crystal; space group; system; method; remark; result; experiment
Si3C2Ge; P3m1; -; MS2; doubtful: it includes the strain energy of another functional's geometry; ΔH_f 0.21 eV atom⁻¹; -
TaW; I4_1/amd, no. 141; -; EAM (force field); -; volume per atom 16.8 Å3/atom; -
HfTiCN; R3m, no. 160; -; PET-OMat-S (machine-learned potential); -; volume per atom 11.1 Å3/atom; -
GeSi2O6; C222, no. 21; -1.5% isotropic strain within the (001) plane; MACE-MPA-0+D3(BJ) (machine-learned potential); -; "strain energy 2.395 meV/atom; mean in-plane normal stress in the tension-positive convention -1.728 GPa"; -
WMn; Cmmm, no. 65; sheared by +3.38% between the [100] and [001] axes; vdW-DF-cx; -; magnetic moment per atom 0.62 μ_B/atom; -
PdCuPtSn; F-43m, no. 216; -; SevenNet-l3i5 (machine-learned potential); -; volume per atom 16.0 Å3/atom; -
Ga4AsSb3; Cm, no. 8; external pressure of 1.5 GPa; MACE-MPA-0 (machine-learned potential); -; volume per atom 27.5 Å3/atom; -
In4NAs3; R3m, no. 160; -; PBE; -; "theoretical density 5.565 g/cm^3; average nearest-neighbor distance ⟨d_NN⟩ 2.491 Å; lattice parameter along the a axis 4.180 Å; unit-cell edge length c 41.29 Å; average first-shell bond length around the In site 2.560 Å"; -
Mn4AuZn3; P4/mmm, no. 123; [100] axis strained uniaxially by -0.5%; PBE; -; "unit-cell edge length c 12.19 Å; theoretical density 8.762 g/cm^3; average nearest-neighbor distance ⟨d_NN⟩ 2.645 Å; minimum distance from Mn to its nearest neighbors 2.617 Å; distance from manganese to the furthest atom in its first coordination sphere 3.368 Å; average transverse strain 0.234 %"; -
Cd4MgSe5; I-4m2, no. 119; -; PBEsol; -; Debye temperature from elastic constants 189.7 K; -
BaTiO3; Pm-3m, no. 221; constrained to the BaTaO3 lattice; PBE; -; "Poisson's ratio (Hill) 0.207; polycrystalline P-wave velocity 6.643 km s⁻¹; transverse acoustic velocity v_T in polycrystalline form 4.040 km s⁻¹; Debye temperature from elastic constants 552.2 K"; unstrained BaTiO3 (P4mm): Poisson's ratio = 0.3 (ceramic, approximate value), longitudinal speed of sound = 5.5 km/s, transverse speed of sound = 3.16 km/s (ceramic, poled, 90° cut to poling axis)
PdCuSnBi; P3m1, no. 156; constrained to the AuCuSnBi lattice; r2SCAN; -; average DOS within approximately ±0.2 eV of the Fermi level 0.403 states/eV per atom; -
Hf3Zr2TiN6; C2/m, no. 12; -; rSCAN; -; calculated band gap 0.00 eV; -
Fe3Cu3Sb2; P-4m2; -; PBE; -; magnetic moment per atom 0.84 μ_B/atom; -
AuSn2Sb2; P-3m1, no. 164; external pressure of 2 GPa; PET-MAD-S 1.6 (machine-learned potential); -; volume per atom 24.7 Å3/atom; -
Ga5B2N7; R3m, no. 160; -; PET-OMat-S (machine-learned potential); without LO-TO splitting; highest-frequency Γ mode without LO–TO splitting 1133 cm-1; -